First-principles data

With r²SCAN, we obtain for cubic TiSr6O8 (Fm-3m) a formation enthalpy of -3.08 eV atom⁻¹.

With rSCAN, we obtain for FePd5 (P-62m) (remark: doubtful: it includes the strain energy of another functional's geometry) a formation enthalpy of -0.11 eV atom⁻¹.

Calculations on rhombohedral CsNO3 (R3m) with SevenNet-0 (machine-learned potential) yield a formation enthalpy of -1.08 eV atom⁻¹. In experiments on CsNO3 (P31), the formation enthalpy is -118.11 kcal/mol (298 K).

With optB86b-vdW, we obtain for tetragonal BaLi2SbP (I4mm) (remark: doubtful: it includes the strain energy of another functional's geometry) a formation enthalpy of -0.84 eV atom⁻¹.

With PBEsol, we obtain for cubic SnInCu4 (F-43m) a formation enthalpy of 0.00 eV atom⁻¹.

With rev-vdW-DF2, we obtain for monoclinic ordered MoS1.75Se0.25 (Cm) (remark: doubtful: it includes the strain energy of another functional's geometry) a formation enthalpy of -1.00 eV atom⁻¹.

Calculations on tetragonal Al2ZnPtY (I4mm) with PBEsol yield a formation enthalpy of -0.77 eV atom⁻¹.

Calculations on RbGeH3 (P21/m) with r²SCAN yield a formation enthalpy of -0.19 eV atom⁻¹.

With PBEsol, we obtain for cubic IrV (Pm-3m) a formation enthalpy of -0.20 eV atom⁻¹.

Calculations on Mg2AgAlTe4 (I-42m) with r²SCAN yield a formation enthalpy of -0.74 eV atom⁻¹.

Calculations on cubic Zn3PbS4 (P-43m) with WC (remark: doubtful: it includes the strain energy of another functional's geometry) yield a formation enthalpy of -0.58 eV atom⁻¹.

Calculations on trigonal HgCd2Mg3Se6 (P3m1) with LDA (remark: doubtful: it includes the strain energy of another functional's geometry) yield a formation enthalpy of -0.82 eV atom⁻¹.

With PET-OMat-S (machine-learned potential), we obtain for tetragonal CoRhBaSb2 (I-4m2) a formation enthalpy of -0.50 eV atom⁻¹.

With PBEsol, we obtain for CaIn2Te4 (I4/m) a formation enthalpy of -0.58 eV atom⁻¹.

Calculations on orthorhombic HfSrO3 (Cmcm) with PBEsol yield a formation enthalpy of -3.33 eV atom⁻¹. In the lab, HfSrO3 (Pnma) shows a formation enthalpy of -426.26 kcal/mol (298 K).

Calculations on tetragonal PbCdSb2 (I-42d) with r²SCAN yield a formation enthalpy of -0.01 eV atom⁻¹.

With r2SCAN+SOC, we obtain for orthorhombic NbTiN2 (Pmm2) a formation enthalpy of -1.43 eV atom⁻¹.

With r²SCAN, we obtain for orthorhombic Zr2CN (Pmmn) a formation enthalpy of -1.56 eV atom⁻¹.

Calculations on rhombohedral B5P3AsSb (R3m) with PBEsol yield a formation enthalpy of -0.10 eV atom⁻¹.

With PET-OMat-S (machine-learned potential), we obtain for tetragonal MgNaAs (P4/nmm) a formation enthalpy of -0.63 eV atom⁻¹.

With r²SCAN, we obtain for Sc3PS2 (Immm) a formation enthalpy of -2.06 eV atom⁻¹.

With OFR2, we obtain for trigonal Ga3Sb2 (P-3m1) (remark: doubtful: it includes the strain energy of another functional's geometry) a formation enthalpy of 0.06 eV atom⁻¹.

Calculations on cubic Co4Al3Ti (Im-3m) with AM05 (remark: doubtful: it includes the strain energy of another functional's geometry) yield a formation enthalpy of -0.57 eV atom⁻¹.

Calculations on RbLiO (F-43m) with vdW-DF-cx yield a formation enthalpy of -1.15 eV atom⁻¹.

Calculations on trigonal SnGaAuPd2 (P3m1) with r²SCAN yield a formation enthalpy of -0.32 eV atom⁻¹.

Calculations on ZnHg5Se4Te2 (P3m1) with PBEsol yield a formation enthalpy of -0.21 eV atom⁻¹.

Calculations on orthorhombic TlCd2PN4 (Pmn21) with PBEsol yield a formation enthalpy of 0.07 eV atom⁻¹.

Calculations on orthorhombic GaRu4Sr2GeAs2 (Amm2) with LDA yield a formation enthalpy of -0.55 eV atom⁻¹.

With LDA, we obtain for monoclinic ordered Si0.5Ge2.5N4 (Cc) (remark: doubtful: it includes the strain energy of another functional's geometry) a formation enthalpy of -0.63 eV atom⁻¹.

With BEEF-vdW, we obtain for monoclinic AlMo (Cm) a formation enthalpy of -0.15 eV atom⁻¹.

Calculations on Al5N4 (R-3m) with optB88-vdW (remark: doubtful: it includes the strain energy of another functional's geometry) yield a formation enthalpy of -1.23 eV atom⁻¹.

Calculations on orthorhombic Pb4GaZn3Mn4 (Amm2) with PET-OMat-S (machine-learned potential) (remark: not the ground state) yield a formation enthalpy of 0.15 eV atom⁻¹.